We ran hybrid DFT (HSE06) on ordered SrCaMg0.5Cd0.5P2 (space group #8) (+2% strain along the [100] axis, no transverse cell relaxation) and found that its computed direct band gap is 2.015 eV.

When magnesium orthogermanate (space group #122) is calculated with SG4, the computed direct band gap is 3.330 eV. Experiment gives Mg2GeO4 (spinel, Fd-3m) an optical gap of 5.1 eV (film, spectroscopic ellipsometry).

We ran hybrid DFT (HSE06) on chalcopyrite ZnSnP2 (space group I-42d) (+2% biaxial strain in the (001) plane, other dimensions held) and found that its computed direct band gap is 1.448 eV, its median of the optical transition energies is 4.869 eV, its total energy per atom referenced to zero strain is 8.540 meV/atom and its average in-plane stress (tensile positive) is 3.040 GPa. Measurements on ZnSnP2 (chalcopyrite, I-42d) find a band gap of 1.45 eV (300 K, direct, undoped).

We ran hybrid DFT (HSE06) on Ba3ZnAs2O (space group P4/mmm) (at 0.5 GPa) and found that its computed direct band gap is 1.088 eV.

When Al2AuCuSe4 (space group #82) (at a pressure of 1 GPa) is calculated with HSEsol, the computed direct band gap is 1.733 eV.

We ran hybrid DFT (HSE06) on Ga6InP4Sb3 (space group #8) (+0.5% axial strain in the [010] direction) and found that its computed direct band gap is 0.786 eV and its median of the optical transition energies is 4.273 eV.

When Sr3Sc2O5Te (space group P4/mmm) is calculated with r²SCAN0, the computed direct band gap is 4.343 eV.

When NiPt3S8 (space group #166) is calculated with HSE06+D3, the computed direct band gap is 1.166 eV.